DFT results

r²SCAN+rVV10 gives Y_Mo in 2H-MoTe2 in P6_3/mmc (sublattice concentration 1/8) a computed gap between the highest occupied and lowest unoccupied levels of 0.000 eV. r²SCAN predicts that the tetragonal Ni3Sb (100) surface in I4/mmm (t_film = 5.5 Å) has an electronic density of states near the Fermi level (within about 0.2 eV) of 1.290 states/eV per atom. HSE gives the tetragonal CdKO2Rb (110) surface in I4mm (t_film = 5.6 Å) a computed band gap of 3.07 eV. GGA-PBEsol predicts that the hexagonal AlHfNiPd (11-20) surface in P-6m2 (t_film = 8.3 Å) has a WF of 4.46 eV. AM05 predicts that Se_Br (2-fold site) in rhombohedral Br3Cs in R-3m (sublattice concentration 1/24) has a total spin moment m_s of the cell of 0.999 μB and a maximum local spin moment of 0.419 μB. GGA-PBEsol predicts that the rhombohedral Fe6Ge4Mg (10-11) surface in R-3m (t_film = 12.6 Å) has an electronic density of states near the Fermi level (within about 0.2 eV) of 0.832 states/eV per atom, a spin polarization near E_F of -36.57 % and a maximum local spin moment of 2.099 μB. GGA-PBEsol predicts that hexagonal AgAl3Ge2Sc3 in P-62m (remark: without LO-TO splitting) has a top zone-centre optical mode of 334 cm⁻¹. MACE-MPA-0 (machine-learned potential) gives neutral O_i in orthorhombic AlAs2Ga3P2 in Amm2 (32-site supercell, all Δμ = 0 relative to the elemental phases) an energy of formation of -2.19 eV.